Relaxed structures from a DFT study of Ca on W's site in free-standing monolayer 2H-WSe2

They can include metastable forms and reference structures, such as a clean host or a free molecule. Learned potentials proposed many of the starting structures, and made any amorphous part.

A slab (CaSe72W35, charge -2, net moment 2 μB), relaxed in HSE06:
108
Lattice="19.7233 0 0 -9.8616 17.0809 0 0 0 19" pbc="T T F"
Se 6.573 1.896 7.845
Se 9.862 1.898 7.844
Se 13.15 1.896 7.844
Se 0.001 2.146 7.781
Se 4.928 4.743 7.846
Se 8.217 4.742 7.847
Se 11.507 4.742 7.847
Se 14.796 4.744 7.845
Se -1.658 4.851 7.82
Se 1.66 4.852 7.82
Se -3.293 7.621 7.839
Se 0 7.638 7.839
Se 3.294 7.621 7.84
Se 6.574 7.587 7.845
Se 9.862 7.585 7.844
Se 13.15 7.587 7.845
Se -4.916 10.428 7.836
Se -1.638 10.447 7.839
Se 1.639 10.447 7.838
Se 4.917 10.428 7.835
Se 8.214 10.427 7.846
Se 11.51 10.427 7.846
Se -6.53 13.238 7.841
Se 6.531 13.238 7.84
Se -3.262 13.267 7.839
Se 0 13.279 7.837
Se 3.262 13.267 7.838
Se 9.863 13.273 7.849
Se -8.032 16.027 7.785
Se 8.034 16.028 7.785
Se -4.842 16.098 7.822
Se -1.622 16.122 7.84
Se 1.622 16.122 7.839
Se 4.843 16.098 7.821
Se 3.25 1.873 7.891
Se 16.473 1.874 7.888
Ca 0.002 0.012 9.494
W 4.929 2.844 9.505
W 8.218 2.842 9.506
W 11.506 2.843 9.505
W 14.794 2.844 9.503
W -1.643 3.013 9.502
W 1.643 3.014 9.502
W -3.298 5.74 9.504
W 3.299 5.74 9.505
W 6.571 5.691 9.506
W 9.862 5.69 9.506
W 13.153 5.691 9.505
W 0.001 5.761 9.504
W -4.93 8.547 9.506
W 4.931 8.548 9.506
W 8.218 8.53 9.505
W 11.506 8.53 9.505
W -1.646 8.566 9.506
W 1.646 8.566 9.506
W -6.544 11.355 9.505
W -3.276 11.377 9.506
W 0.001 11.391 9.506
W 3.277 11.378 9.505
W 6.544 11.355 9.504
W 9.862 11.376 9.503
W -4.884 14.214 9.504
W -1.628 14.224 9.506
W 1.629 14.224 9.505
W 4.885 14.214 9.502
W 8.174 14.151 9.5
W 11.55 14.15 9.502
W -6.459 16.984 9.503
W 6.461 16.985 9.5
W -3.247 17.07 9.505
W 0.001 17.078 9.505
W 3.247 17.07 9.503
Se 3.248 1.872 11.115
Se 16.474 1.873 11.115
Se 6.572 1.896 11.165
Se 9.862 1.897 11.166
Se 13.152 1.895 11.164
Se 0 2.14 11.219
Se 4.927 4.742 11.165
Se 8.217 4.742 11.164
Se 11.507 4.741 11.164
Se 14.797 4.742 11.163
Se -1.658 4.848 11.187
Se 1.659 4.849 11.189
Se -3.293 7.62 11.171
Se 0 7.637 11.172
Se 3.294 7.621 11.172
Se 6.575 7.588 11.166
Se 9.862 7.585 11.166
Se 13.149 7.587 11.166
Se -4.917 10.429 11.175
Se -1.638 10.447 11.173
Se 1.639 10.448 11.173
Se 4.918 10.43 11.174
Se 8.214 10.428 11.162
Se 11.509 10.428 11.162
Se -6.532 13.24 11.166
Se 6.533 13.24 11.165
Se -3.263 13.268 11.172
Se 0.001 13.279 11.174
Se 3.264 13.268 11.17
Se 9.862 13.275 11.154
Se -8.037 16.03 11.215
Se 8.039 16.031 11.212
Se -4.844 16.099 11.186
Se -1.622 16.122 11.171
Se 1.624 16.122 11.17
Se 4.846 16.099 11.183

A slab (CaSe72W35, charge -2), relaxed in HSE06:
108
Lattice="19.7233 0 0 -9.8616 17.0809 0 0 0 19" pbc="T T F"
Se 6.575 1.897 7.84
Se 9.862 1.899 7.839
Se 13.148 1.897 7.84
Se 0 2.139 7.793
Se 4.929 4.744 7.84
Se 8.217 4.743 7.841
Se 11.505 4.743 7.841
Se 14.793 4.744 7.84
Se -1.662 4.848 7.82
Se 1.661 4.848 7.82
Se -3.293 7.62 7.832
Se 0 7.635 7.832
Se 3.292 7.621 7.832
Se 6.575 7.589 7.84
Se 9.861 7.588 7.839
Se 13.148 7.589 7.84
Se -4.914 10.426 7.83
Se -1.638 10.446 7.832
Se 1.638 10.446 7.832
Se 4.914 10.426 7.83
Se 8.215 10.431 7.842
Se 11.509 10.43 7.842
Se -6.519 13.231 7.834
Se 6.52 13.231 7.834
Se -3.258 13.266 7.833
Se 0 13.278 7.831
Se 3.259 13.266 7.833
Se -8.022 16.022 7.794
Se 8.024 16.022 7.795
Se -4.838 16.099 7.822
Se -1.62 16.122 7.832
Se 1.621 16.122 7.832
Se 4.839 16.099 7.823
Se 3.256 1.876 7.882
Se 16.467 1.876 7.882
Se 9.863 13.287 7.857
Ca 0.001 0.002 9.5
W 4.93 2.845 9.5
W 8.219 2.845 9.5
W 11.504 2.845 9.5
W 14.793 2.845 9.5
W -1.647 3.001 9.5
W 1.646 3.002 9.5
W -3.302 5.742 9.5
W 3.301 5.743 9.5
W 6.573 5.692 9.5
W 9.861 5.692 9.5
W 13.15 5.692 9.5
W 0 5.761 9.499
W -4.929 8.546 9.5
W 4.929 8.546 9.5
W 8.218 8.533 9.5
W 11.505 8.533 9.5
W -1.646 8.564 9.499
W 1.645 8.564 9.499
W -6.54 11.352 9.5
W -3.274 11.376 9.499
W 0 11.39 9.499
W 3.274 11.376 9.5
W 6.541 11.352 9.5
W 9.862 11.381 9.5
W -8.148 14.153 9.5
W -4.879 14.209 9.5
W -1.627 14.224 9.499
W 1.627 14.224 9.499
W 4.88 14.209 9.5
W 8.149 14.153 9.5
W -6.455 16.996 9.5
W 6.457 16.996 9.5
W -3.241 17.071 9.5
W 0 17.077 9.5
W 3.241 17.071 9.5
Se 3.256 1.876 11.118
Se 16.467 1.876 11.118
Se 9.863 13.287 11.144
Se 6.575 1.897 11.159
Se 9.861 1.898 11.16
Se 13.148 1.897 11.16
Se 0 2.14 11.207
Se 4.929 4.745 11.159
Se 8.217 4.743 11.159
Se 11.505 4.743 11.159
Se 14.793 4.744 11.159
Se -1.662 4.848 11.179
Se 1.661 4.849 11.179
Se -3.293 7.62 11.167
Se 0 7.636 11.167
Se 3.292 7.621 11.167
Se 6.574 7.589 11.16
Se 9.861 7.587 11.161
Se 13.149 7.588 11.16
Se -4.913 10.426 11.169
Se -1.637 10.445 11.167
Se 1.637 10.446 11.167
Se 4.913 10.426 11.169
Se 8.215 10.43 11.158
Se 11.509 10.43 11.158
Se -6.519 13.231 11.166
Se 6.52 13.231 11.166
Se -3.258 13.266 11.166
Se 0 13.278 11.167
Se 3.259 13.266 11.167
Se -8.022 16.022 11.206
Se 8.023 16.022 11.206
Se -4.838 16.099 11.178
Se -1.62 16.122 11.167
Se 1.62 16.122 11.167
Se 4.839 16.099 11.177

A slab (CaSe72W35, charge +1, net moment 1 μB), relaxed in rev-vdW-DF2:
108
Lattice="19.8263 0 0 -9.9132 17.1701 0 0 0 19" pbc="T T F"
Se 6.612 1.911 7.816
Se 9.913 1.913 7.812
Se 13.213 1.911 7.816
Se 0.001 2.166 7.793
Se 4.962 4.768 7.818
Se 8.262 4.77 7.819
Se 11.564 4.77 7.819
Se 14.864 4.769 7.818
Se -1.676 4.888 7.791
Se 1.676 4.89 7.789
Se 6.615 7.628 7.812
Se 9.913 7.626 7.818
Se 13.212 7.628 7.811
Se -3.316 7.659 7.812
Se 0 7.675 7.815
Se 3.316 7.66 7.813
Se -4.94 10.474 7.81
Se -1.646 10.499 7.808
Se 1.647 10.5 7.808
Se 4.94 10.475 7.811
Se 8.26 10.482 7.817
Se 11.565 10.482 7.817
Se -6.538 13.286 7.807
Se -3.272 13.334 7.813
Se 0 13.346 7.809
Se 3.273 13.335 7.813
Se 6.539 13.286 7.808
Se 9.914 13.364 7.842
Se -8.058 16.101 7.794
Se 8.061 16.102 7.795
Se -4.85 16.183 7.794
Se -1.627 16.21 7.813
Se 1.627 16.21 7.813
Se 4.851 16.183 7.796
Se 3.264 1.891 7.86
Se 16.56 1.893 7.858
Ca 0.003 0.007 9.503
W 6.65 -0.001 9.5
W 9.913 0.007 9.5
W 13.175 -0.001 9.501
W 4.956 2.858 9.5
W 8.264 2.859 9.5
W 11.562 2.86 9.5
W 14.869 2.857 9.5
W -1.66 3.044 9.5
W 1.658 3.047 9.5
W 6.608 5.728 9.5
W 9.913 5.722 9.5
W 13.218 5.728 9.5
W -3.324 5.763 9.5
W 0.001 5.778 9.5
W 3.324 5.763 9.5
W -1.659 8.61 9.499
W 1.659 8.61 9.5
W 4.966 8.583 9.5
W 8.259 8.578 9.5
W 11.567 8.578 9.5
W 14.86 8.583 9.5
W -6.584 11.406 9.5
W -3.29 11.433 9.5
W 0 11.447 9.5
W 3.291 11.434 9.5
W 6.584 11.405 9.501
W 9.913 11.437 9.501
W -8.16 14.22 9.501
W 8.162 14.222 9.502
W -4.908 14.286 9.501
W -1.633 14.3 9.5
W 1.633 14.3 9.5
W 4.908 14.285 9.501
W -6.47 17.079 9.501
W 6.473 17.083 9.501
Se 3.264 1.891 11.141
Se 16.56 1.894 11.143
Se 6.612 1.911 11.184
Se 9.913 1.913 11.188
Se 13.213 1.911 11.184
Se 0.001 2.168 11.209
Se 4.962 4.769 11.182
Se 8.262 4.77 11.181
Se 11.564 4.77 11.181
Se 14.864 4.769 11.181
Se -1.676 4.889 11.209
Se 1.676 4.89 11.211
Se 6.614 7.627 11.188
Se 9.913 7.626 11.183
Se 13.212 7.627 11.188
Se -3.315 7.66 11.187
Se 0 7.675 11.184
Se 3.315 7.66 11.187
Se -4.939 10.474 11.19
Se -1.646 10.499 11.191
Se 1.646 10.499 11.192
Se 4.94 10.474 11.19
Se 8.26 10.481 11.184
Se 11.566 10.482 11.184
Se -6.537 13.285 11.195
Se -3.272 13.334 11.187
Se 0 13.346 11.191
Se 3.272 13.334 11.188
Se 6.538 13.285 11.195
Se 9.914 13.363 11.161
Se -8.057 16.1 11.209
Se 8.06 16.102 11.209
Se -4.849 16.182 11.207
Se -1.626 16.21 11.187
Se 1.627 16.21 11.188
Se 4.851 16.184 11.205

A slab (CaSe72W35, net moment 2 μB), relaxed in rev-vdW-DF2:
108
Lattice="19.8263 0 0 -9.9132 17.1701 0 0 0 19" pbc="T T F"
Se 6.614 1.911 7.818
Se 9.914 1.912 7.814
Se 13.214 1.911 7.817
Se 0.002 2.146 7.791
Se 4.963 4.772 7.818
Se 8.264 4.77 7.818
Se 11.564 4.77 7.818
Se 14.865 4.771 7.817
Se -1.675 4.874 7.8
Se 1.677 4.875 7.801
Se 6.614 7.628 7.814
Se 9.914 7.628 7.818
Se 13.214 7.628 7.814
Se -3.311 7.657 7.811
Se 0.001 7.671 7.812
Se 3.312 7.657 7.811
Se -4.937 10.473 7.81
Se -1.645 10.497 7.809
Se 1.645 10.497 7.809
Se 4.938 10.473 7.81
Se 8.262 10.486 7.817
Se 11.565 10.486 7.817
Se -6.53 13.282 7.801
Se -3.27 13.335 7.812
Se 0 13.346 7.809
Se 3.27 13.334 7.812
Se 6.53 13.281 7.8
Se -8.055 16.098 7.792
Se 8.055 16.095 7.79
Se -4.854 16.185 7.801
Se -1.626 16.209 7.811
Se 1.626 16.209 7.81
Se 4.854 16.184 7.8
Se 3.282 1.894 7.854
Se 16.548 1.893 7.854
Se 9.913 13.381 7.853
Ca -0.002 0 9.5
W 9.913 0.004 9.499
W 4.96 2.863 9.5
W 8.266 2.862 9.499
W 11.563 2.861 9.499
W 14.869 2.863 9.499
W -1.657 3.013 9.5
W 1.66 3.013 9.5
W 6.612 5.726 9.499
W 9.914 5.723 9.499
W 13.217 5.726 9.499
W -3.325 5.767 9.499
W 0.001 5.782 9.499
W 3.326 5.767 9.499
W -1.655 8.605 9.499
W 1.656 8.606 9.499
W 4.96 8.583 9.499
W 8.26 8.581 9.499
W 11.568 8.581 9.499
W 14.867 8.583 9.499
W -6.581 11.407 9.499
W -3.288 11.433 9.499
W 0 11.447 9.499
W 3.289 11.433 9.499
W 6.581 11.406 9.499
W 9.913 11.443 9.499
W -8.134 14.227 9.5
W 8.134 14.226 9.5
W -4.906 14.28 9.499
W -1.632 14.301 9.499
W 1.633 14.301 9.499
W 4.906 14.279 9.499
W -6.475 17.101 9.5
W 6.475 17.099 9.499
W -3.256 17.166 9.499
W 3.257 17.166 9.499
Se 3.282 1.895 11.146
Se 16.547 1.893 11.145
Se 9.913 13.38 11.146
Se 6.615 1.911 11.181
Se 9.914 1.912 11.184
Se 13.214 1.911 11.181
Se 0.001 2.147 11.21
Se 4.963 4.772 11.181
Se 8.264 4.77 11.18
Se 11.564 4.77 11.18
Se 14.865 4.771 11.181
Se -1.676 4.875 11.198
Se 1.677 4.875 11.198
Se 6.614 7.629 11.184
Se 9.914 7.628 11.18
Se 13.214 7.628 11.184
Se -3.311 7.657 11.187
Se 0 7.672 11.186
Se 3.312 7.658 11.188
Se -4.937 10.473 11.187
Se -1.645 10.497 11.188
Se 1.645 10.497 11.188
Se 4.938 10.473 11.188
Se 8.262 10.486 11.181
Se 11.565 10.486 11.181
Se -6.53 13.282 11.198
Se -3.269 13.334 11.186
Se 0 13.346 11.188
Se 3.27 13.334 11.186
Se 6.53 13.281 11.198
Se -8.055 16.097 11.208
Se 8.054 16.095 11.209
Se -4.854 16.184 11.198
Se -1.625 16.209 11.187
Se 1.626 16.209 11.187
Se 4.854 16.184 11.198

A slab (CaSe72W35, charge -1, net moment 1 μB), relaxed in rev-vdW-DF2:
108
Lattice="19.8263 0 0 -9.9132 17.1701 0 0 0 19" pbc="T T F"
Se 6.608 1.91 7.819
Se 9.912 1.911 7.816
Se 13.208 1.911 7.818
Se 16.523 1.907 7.835
Se -0.001 2.126 7.791
Se 4.957 4.77 7.817
Se 8.26 4.77 7.819
Se 11.561 4.772 7.817
Se 14.862 4.776 7.818
Se -1.675 4.852 7.815
Se 1.674 4.868 7.8
Se 6.61 7.63 7.817
Se 9.912 7.632 7.818
Se 13.214 7.631 7.816
Se -3.308 7.654 7.807
Se -0.001 7.666 7.81
Se 3.309 7.656 7.811
Se -4.935 10.471 7.81
Se -1.642 10.494 7.809
Se 1.646 10.496 7.809
Se 4.937 10.477 7.811
Se 8.261 10.492 7.817
Se 11.564 10.492 7.819
Se -6.524 13.28 7.797
Se -3.265 13.332 7.812
Se 0.004 13.346 7.809
Se 3.273 13.338 7.811
Se 6.534 13.287 7.8
Se -8.04 16.088 7.784
Se 8.073 16.108 7.791
Se -4.849 16.18 7.797
Se -1.622 16.208 7.81
Se 1.631 16.208 7.808
Se 4.875 16.195 7.815
Se 3.272 1.885 7.86
Se 9.916 13.392 7.86
W 9.918 -0.001 9.498
W 4.953 2.863 9.499
W 8.261 2.861 9.498
W 11.559 2.865 9.498
W 14.863 2.866 9.499
W -1.682 2.965 9.5
W 1.635 3.007 9.5
W 6.607 5.724 9.498
W 9.911 5.724 9.498
W 13.211 5.727 9.498
W -3.325 5.771 9.498
W 0.006 5.781 9.498
W 3.322 5.766 9.498
W -4.954 8.582 9.498
W -1.655 8.602 9.498
W 1.652 8.604 9.498
W 4.955 8.586 9.498
W 8.259 8.586 9.498
W 11.566 8.585 9.498
W -6.575 11.408 9.498
W -3.286 11.431 9.497
W 0.002 11.446 9.498
W 3.288 11.437 9.498
W 6.58 11.41 9.499
W 9.91 11.448 9.499
W -8.122 14.222 9.499
W -4.901 14.276 9.498
W -1.629 14.3 9.498
W 1.637 14.303 9.498
W 4.91 14.274 9.499
W 8.128 14.251 9.5
W -6.464 17.091 9.499
W 6.505 17.144 9.5
Ca -9.895 17.16 9.501
W -3.254 17.161 9.498
W 3.253 17.165 9.499
Se 3.273 1.886 11.138
Se 9.916 13.392 11.139
Se 6.609 1.909 11.177
Se 9.912 1.911 11.18
Se 13.208 1.911 11.179
Se 16.522 1.908 11.164
Se -0.001 2.128 11.21
Se 4.958 4.77 11.18
Se 8.26 4.77 11.177
Se 11.561 4.772 11.179
Se 14.862 4.776 11.179
Se -1.675 4.853 11.182
Se 1.674 4.869 11.198
Se 6.61 7.63 11.18
Se 9.912 7.631 11.178
Se 13.214 7.631 11.18
Se -3.308 7.654 11.188
Se -0.002 7.667 11.186
Se 3.309 7.657 11.185
Se -4.934 10.471 11.186
Se -1.642 10.494 11.186
Se 1.646 10.496 11.186
Se 4.936 10.476 11.186
Se 8.261 10.491 11.18
Se 11.564 10.492 11.177
Se -6.523 13.28 11.2
Se -3.265 13.332 11.184
Se 0.004 13.346 11.186
Se 3.273 13.338 11.186
Se 6.534 13.286 11.198
Se -8.038 16.088 11.216
Se 8.071 16.107 11.21
Se -4.848 16.179 11.2
Se -1.622 16.208 11.186
Se 1.631 16.208 11.189
Se 4.874 16.195 11.183

A slab (CaSe72W35, charge -2), relaxed in rev-vdW-DF2:
108
Lattice="19.8263 0 0 -9.9132 17.1701 0 0 0 19" pbc="T T F"
Se 6.61 1.908 7.819
Se 9.914 1.908 7.819
Se 13.216 1.908 7.82
Se 0 2.136 7.792
Se 4.957 4.77 7.819
Se 8.262 4.769 7.819
Se 11.565 4.769 7.82
Se 14.869 4.77 7.82
Se -1.674 4.864 7.806
Se 1.673 4.864 7.806
Se 6.609 7.631 7.818
Se 9.913 7.63 7.819
Se 13.217 7.63 7.819
Se -3.308 7.658 7.809
Se 0 7.67 7.811
Se 3.308 7.658 7.809
Se -4.936 10.477 7.809
Se -1.645 10.498 7.81
Se 1.645 10.498 7.81
Se 4.936 10.478 7.809
Se 8.26 10.491 7.82
Se 11.566 10.491 7.82
Se -6.539 13.291 7.807
Se -3.272 13.335 7.811
Se 0 13.346 7.81
Se 3.272 13.336 7.812
Se 6.539 13.291 7.808
Se 9.913 13.378 7.85
Se -8.064 16.102 7.79
Se 8.064 16.102 7.792
Se -4.865 16.187 7.806
Se -1.628 16.206 7.81
Se 1.628 16.206 7.81
Se 4.864 16.187 7.807
Se 3.281 1.893 7.851
Se 16.546 1.893 7.853
Ca 0 0 9.501
W 4.955 2.861 9.498
W 8.263 2.861 9.498
W 11.564 2.861 9.499
W 14.872 2.861 9.5
W -1.657 2.994 9.499
W 1.658 2.993 9.499
W 6.609 5.724 9.498
W 9.913 5.723 9.498
W 13.218 5.724 9.499
W -3.321 5.773 9.499
W 0 5.786 9.498
W 3.321 5.774 9.498
W -4.952 8.588 9.498
W -1.654 8.606 9.498
W 1.653 8.606 9.498
W 4.952 8.588 9.498
W 8.26 8.584 9.498
W 11.566 8.583 9.499
W -6.573 11.408 9.499
W -3.288 11.435 9.498
W 0 11.447 9.498
W 3.288 11.435 9.498
W 6.574 11.408 9.499
W 9.913 11.448 9.499
W -8.154 14.237 9.499
W 8.155 14.237 9.5
W -4.903 14.278 9.499
W -1.634 14.299 9.499
W 1.634 14.299 9.499
W 4.903 14.278 9.5
W -6.492 17.108 9.499
W 6.492 17.108 9.5
W -3.254 17.159 9.499
W 0 17.165 9.499
W 3.254 17.159 9.5
Se 3.282 1.894 11.146
Se 16.546 1.894 11.147
Se 9.914 13.378 11.149
Se 6.61 1.908 11.177
Se 9.913 1.909 11.179
Se 13.216 1.908 11.179
Se 0 2.138 11.207
Se 4.957 4.771 11.177
Se 8.261 4.77 11.177
Se 11.565 4.77 11.178
Se 14.869 4.771 11.178
Se -1.673 4.865 11.191
Se 1.674 4.865 11.19
Se 6.609 7.63 11.177
Se 9.913 7.63 11.178
Se 13.217 7.63 11.178
Se -3.308 7.658 11.187
Se 0 7.67 11.185
Se 3.308 7.658 11.187
Se -4.935 10.477 11.188
Se -1.644 10.497 11.186
Se 1.644 10.497 11.186
Se 4.935 10.477 11.188
Se 8.26 10.49 11.178
Se 11.567 10.49 11.177
Se -6.538 13.29 11.19
Se -3.271 13.335 11.186
Se 0 13.346 11.187
Se 3.271 13.335 11.186
Se 6.539 13.29 11.191
Se -8.062 16.101 11.209
Se 8.063 16.102 11.21
Se -4.864 16.187 11.192
Se -1.628 16.206 11.188
Se 1.628 16.206 11.188
Se 4.864 16.187 11.193
